First-principles data

compound; system; theory; remark; O 1s binding energy shift without final-state effects, relative to the O average in the defect-free film [eV]; O 1s binding energy shift in the initial-state approximation, relative to the same atom without the defect [eV]
amorphous InGaZnO₄ (a-InGaZnO₄); "O atom (neighbours Ga at 1.86 Å (which has 5 O), Ga at 1.88 Å (4 O), In at 2.31 Å (4 O), In at 2.42 Å (6 O); 3.77 Å from the defect) at an O vacancy (charge 0; the missing O was bonded to 3 In and 1 Zn; nearest metals In at 1.7 Å, Zn at 1.7 Å, In at 2.3 Å, In at 2.6 Å and Ga at 3.6 Å)"; r2SCAN meta-GGA; "not checked against measurements; a learned potential made the glass; with the core hole its sign may differ"; 0.28; -0.32